Calculated properties

[r2SCAN] PrCd3 (Fm-3m), (110) surface: workfunction = 3.88 eV